r²SCAN predicts that an N-terminated rock-salt TaN(111) barrier layer of 7 atomic planes between bcc Mo(110) leads (listed from the bottom up, matched at 6:5:6 surface cells, strained by up to 0.9%, each crystal's close-packed rows turned from the last one's by 19° then 19°) (remark: this method missed its lab check; an idealized interface) has a Wa(TaN on bottom Mo) of 2.50 J m-2.
GGA-PBEsol predicts that the junction of two C40 NbSi2(0001) electrodes across 7 atomic planes of Ta-terminated B1 TaN(111) (listed from the bottom up, matched at 3:7:3 surface cells, strained by up to 0.6%, each crystal's close-packed rows turned from the last one's by 17° then 17°) (remark: the same calculation in r2SCAN missed its lab check; an idealized interface) has a Wad at the lower NbSi2/TaN interface of 4.86 J m-2.
r²SCAN predicts that the junction of two B20 CoSi(001) electrodes across 7 atomic planes of N-terminated B1 TiN(111) (listed from the bottom up, matched at 5:12:5 surface cells, strained by up to 2.4%, each crystal's close-packed rows turned from the last one's by 7° then 7°) (remark: this method missed its lab check; an idealized interface) has a Wad at the lower CoSi/TiN interface of 1.66 J m-2.